gaseous WO2S, name: dioxosulfidotungsten by binary-encounter-Bethe (BEB) theory on Hartree-Fock orbitals with an ωB97M-V threshold (remark: not checked against measurements; Hartree-Fock's electronic state may differ from DFT's) → Maxwellian EII rate coefficient at kT_e = 2 eV 2.6e-16 m³/s, Maxwellian EII rate coefficient at kT_e = 3 eV 2.1e-15 m³/s, Maxwellian EII rate coefficient at kT_e = 5 eV 1.4e-14 m³/s, Maxwellian EII rate coefficient at kT_e = 10 eV 7.1e-14 m³/s
gaseous CaCl2, name: calcium dichloride by binary-encounter-Bethe (BEB) theory on Hartree-Fock orbitals with an ωB97M-V threshold (remark: not checked against measurements) → Maxwellian EII rate coefficient at kT_e = 2 eV 3.2e-16 m³/s, Maxwellian EII rate coefficient at kT_e = 3 eV 2.8e-15 m³/s, Maxwellian EII rate coefficient at kT_e = 5 eV 1.8e-14 m³/s, Maxwellian EII rate coefficient at kT_e = 10 eV 8.4e-14 m³/s
gaseous TiF4(OH2), name: aquatetrafluorotitanium by binary-encounter-Bethe (BEB) theory on Hartree-Fock orbitals with an ωB97M-V threshold (remark: not checked against measurements; Hartree-Fock's electronic state may differ from DFT's) → Maxwellian EII rate coefficient at kT_e = 2 eV 1.3e-17 m³/s, Maxwellian EII rate coefficient at kT_e = 3 eV 2.5e-16 m³/s, Maxwellian EII rate coefficient at kT_e = 5 eV 3.4e-15 m³/s, Maxwellian EII rate coefficient at kT_e = 10 eV 3.1e-14 m³/s
gaseous α-terpinene, name: 1-isopropyl-4-methyl-1,3-cyclohexadiene by binary-encounter-Bethe (BEB) theory on Hartree-Fock orbitals with an ωB97M-V threshold (remark: not checked against measurements) → Maxwellian EII rate coefficient at kT_e = 2 eV 8.5e-16 m³/s, Maxwellian EII rate coefficient at kT_e = 3 eV 5.4e-15 m³/s, Maxwellian EII rate coefficient at kT_e = 5 eV 3.2e-14 m³/s, Maxwellian EII rate coefficient at kT_e = 10 eV 1.6e-13 m³/s
gaseous AlMe2(NHtBu), name: (tert-butylamido)dimethylaluminium by binary-encounter-Bethe (BEB) theory on Hartree-Fock orbitals with an ωB97M-V threshold (remark: not checked against measurements) → Maxwellian EII rate coefficient at kT_e = 2 eV 5e-16 m³/s, Maxwellian EII rate coefficient at kT_e = 3 eV 4e-15 m³/s, Maxwellian EII rate coefficient at kT_e = 5 eV 2.7e-14 m³/s, Maxwellian EII rate coefficient at kT_e = 10 eV 1.5e-13 m³/s
gaseous Ir(NMe2)3, name: tris(dimethylamido)iridium by binary-encounter-Bethe (BEB) theory on Hartree-Fock orbitals with an ωB97M-V threshold (remark: not checked against measurements; Hartree-Fock's electronic state may differ from DFT's) → Maxwellian EII rate coefficient at kT_e = 2 eV 1.5e-15 m³/s, Maxwellian EII rate coefficient at kT_e = 3 eV 8.6e-15 m³/s, Maxwellian EII rate coefficient at kT_e = 5 eV 4.5e-14 m³/s, Maxwellian EII rate coefficient at kT_e = 10 eV 2.1e-13 m³/s
gaseous GaClBr2, name: dibromochlorogallium by binary-encounter-Bethe (BEB) theory on Hartree-Fock orbitals with an ωB97M-V threshold (remark: not checked against measurements) → Maxwellian EII rate coefficient at kT_e = 2 eV 2.5e-16 m³/s, Maxwellian EII rate coefficient at kT_e = 3 eV 2.4e-15 m³/s, Maxwellian EII rate coefficient at kT_e = 5 eV 1.8e-14 m³/s, Maxwellian EII rate coefficient at kT_e = 10 eV 9.4e-14 m³/s
gaseous WCl5(C2H4), name: pentachloro(ethylene)tungsten by binary-encounter-Bethe (BEB) theory on Hartree-Fock orbitals with an ωB97M-V threshold (remark: not checked against measurements; its ionization threshold is unsure; Hartree-Fock's electronic state may differ from DFT's) → Maxwellian EII rate coefficient at kT_e = 2 eV 3.9e-16 m³/s, Maxwellian EII rate coefficient at kT_e = 3 eV 3.7e-15 m³/s, Maxwellian EII rate coefficient at kT_e = 5 eV 2.8e-14 m³/s, Maxwellian EII rate coefficient at kT_e = 10 eV 1.6e-13 m³/s
gaseous GaCl2(Me-amd), name: dichloro(N,N'-dimethylacetamidinato)gallium by binary-encounter-Bethe (BEB) theory on Hartree-Fock orbitals with an ωB97M-V threshold (remark: not checked against measurements) → Maxwellian EII rate coefficient at kT_e = 2 eV 4.8e-16 m³/s, Maxwellian EII rate coefficient at kT_e = 3 eV 3.9e-15 m³/s, Maxwellian EII rate coefficient at kT_e = 5 eV 2.6e-14 m³/s, Maxwellian EII rate coefficient at kT_e = 10 eV 1.4e-13 m³/s
gaseous CClBr3, name: tribromochloromethane by binary-encounter-Bethe (BEB) theory on Hartree-Fock orbitals with an ωB97M-V threshold (remark: not checked against measurements) → Maxwellian EII rate coefficient at kT_e = 2 eV 3.6e-16 m³/s, Maxwellian EII rate coefficient at kT_e = 3 eV 3.3e-15 m³/s, Maxwellian EII rate coefficient at kT_e = 5 eV 2.3e-14 m³/s, Maxwellian EII rate coefficient at kT_e = 10 eV 1.2e-13 m³/s
gaseous MoCpBr, name: bromo(cyclopentadienyl)molybdenum by binary-encounter-Bethe (BEB) theory on Hartree-Fock orbitals with an ωB97M-V threshold (remark: not checked against measurements; Hartree-Fock's electronic state may differ from DFT's) → Maxwellian EII rate coefficient at kT_e = 2 eV 1.1e-15 m³/s, Maxwellian EII rate coefficient at kT_e = 3 eV 6.5e-15 m³/s, Maxwellian EII rate coefficient at kT_e = 5 eV 3.5e-14 m³/s, Maxwellian EII rate coefficient at kT_e = 10 eV 1.6e-13 m³/s
gaseous TeHPh, name: hydrido(phenyl)tellurium by binary-encounter-Bethe (BEB) theory on Hartree-Fock orbitals with an ωB97M-V threshold (remark: not checked against measurements) → Maxwellian EII rate coefficient at kT_e = 2 eV 1.1e-15 m³/s, Maxwellian EII rate coefficient at kT_e = 3 eV 6.6e-15 m³/s, Maxwellian EII rate coefficient at kT_e = 5 eV 3.4e-14 m³/s, Maxwellian EII rate coefficient at kT_e = 10 eV 1.5e-13 m³/s
gaseous AsOF, name: fluorooxoarsenic by binary-encounter-Bethe (BEB) theory on Hartree-Fock orbitals with an ωB97M-V threshold (remark: not checked against measurements) → Maxwellian EII rate coefficient at kT_e = 2 eV 4.9e-17 m³/s, Maxwellian EII rate coefficient at kT_e = 3 eV 5.4e-16 m³/s, Maxwellian EII rate coefficient at kT_e = 5 eV 4.5e-15 m³/s, Maxwellian EII rate coefficient at kT_e = 10 eV 2.8e-14 m³/s
gaseous Pt(MeCp), name: (methylcyclopentadienyl)platinum by binary-encounter-Bethe (BEB) theory on Hartree-Fock orbitals with an ωB97M-V threshold (remark: not checked against measurements; Hartree-Fock's electronic state may differ from DFT's) → Maxwellian EII rate coefficient at kT_e = 2 eV 1.2e-15 m³/s, Maxwellian EII rate coefficient at kT_e = 3 eV 7.1e-15 m³/s, Maxwellian EII rate coefficient at kT_e = 5 eV 3.6e-14 m³/s, Maxwellian EII rate coefficient at kT_e = 10 eV 1.6e-13 m³/s
gaseous AlCl(NMe3), name: chloro(trimethylamine)aluminium by binary-encounter-Bethe (BEB) theory on Hartree-Fock orbitals with an ωB97M-V threshold (remark: not checked against measurements) → Maxwellian EII rate coefficient at kT_e = 2 eV 1.2e-15 m³/s, Maxwellian EII rate coefficient at kT_e = 3 eV 6.6e-15 m³/s, Maxwellian EII rate coefficient at kT_e = 5 eV 3.1e-14 m³/s, Maxwellian EII rate coefficient at kT_e = 10 eV 1.3e-13 m³/s
gaseous AlCl2(NC4H8), name: dichloro(pyrrolidino)aluminium by binary-encounter-Bethe (BEB) theory on Hartree-Fock orbitals with an ωB97M-V threshold (remark: not checked against measurements) → Maxwellian EII rate coefficient at kT_e = 2 eV 4.1e-16 m³/s, Maxwellian EII rate coefficient at kT_e = 3 eV 3.5e-15 m³/s, Maxwellian EII rate coefficient at kT_e = 5 eV 2.4e-14 m³/s, Maxwellian EII rate coefficient at kT_e = 10 eV 1.3e-13 m³/s